{"compound": "polar orthorhombic (Pca21) ZrO2 with Sr on 3.12% of the cation sites and compensating vacancies on 1.56% of the O sites", "system": "(111) film at -1% biaxial strain, one quasi-random Zr31SrO63 cell, uniform polarization reversal through the tetragonal structure", "method": "HSE06 on r2SCAN+rVV10 geometries", "calculated band gap (at the transition state) [eV]": 5.20}